Calculated properties

According to PBE0, RbMg4Sb3 (P4/mmm) (uniaxial [001] strain of -1%) has an atomic volume of 31.0 Å^3/atom. At the MACE-MPA-0 (machine-learned potential) level, Ti2ScN (R3m) (remark: without LO-TO splitting) shows a highest phonon wavenumber at q = 0 (without LO–TO splitting) of 513 cm⁻¹. According to GGA-PBEsol, Sc2FeAg (P4/mmm) has an average DOS within approximately ±0.2 eV of the Fermi level of 0.545 states/eV per atom and an average Fermi velocity of 4.373 10⁵ m/s. At the rev-vdW-DF2 level, AgCuSe6 (C2/m) (+2% equibiaxial strain in (100)) shows an atomic volume of 24.7 Å^3/atom. At the HSE06+D3 level, C3H12GaN (R3m) (under 2 GPa) shows a calculated energy band gap of 6.80 eV. At the PBEsol+DMFT level, La2FeGe4 (Amm2) shows a largest long-lived d-shell local moment in the paramagnetic state of 0.980 Bohr magnetons, a largest equal-time local magnetic moment of any d shell of 1.911 Bohr magnetons and a quasiparticle mass enhancement of 1.690. At the SCAN level, MgGeTeO6 (P312) shows a formation energy from the elements of -1.87 eV per atom. At the evGW@r²SCAN level, Cd5Hg2STe6 (Cm) (+2.4% equibiaxial strain in (001)) shows a calculated minimum direct band gap of 0.836 eV. At the optB88-vdW+SOC level, Cr2Ru3Al (P4/mmm) shows a magnetization M of 0.49 μB per atom. According to GGA-PBEsol, ZrFeRhTl (F-43m) (remark: without LO-TO splitting) has a highest phonon wavenumber at q = 0 (without LO–TO splitting) of 201 cm⁻¹. According to rSCAN, YScO4 (Cm) (ε_biax = +1% in the (001) plane, all other strains zero) has a hole effective mass m_h* harmonically averaged over directions of 1.957 m_0. According to PBEsol+D3, NaInO2 (R-3m) (-1.6% uniaxial strain along [1-100]) has a calculated energy band gap of 2.02 eV. When unstrained NaInO2 (R-3m) is measured, the band gap is 3.9 eV (powder). At the HSE06 hybrid DFT level, CaCdAs (C2/m) (with the lattice vectors of CaZnAs) shows a bulk modulus B of 77 GPa. At the rVV10+U+SOC level, CoSi4O10 (P4/ncc) shows a largest on-site spin moment of 2.343 Bohr magnetons and a magnitude of the largest atomic orbital magnetic moment of 0.026 Bohr magnetons. According to GGA-PBEsol, TaW6 (C2/m) has an average DOS within approximately ±0.2 eV of the Fermi level of 0.366 states/eV per atom. At the GGA-PBEsol level, Cd6Ag2Ga (P-3m1) shows an average DOS within approximately ±0.2 eV of the Fermi level of 0.286 states/eV per atom.